First-principles data

| Crystal | Symmetry | Method | Energy of mixing from Al and Ni in the Fm-3m structure [meV/atom] |
|---|---|---|---|
| Ni5Al | #12 | MACE-MPA-0 (machine-learned potential) | -254.6 |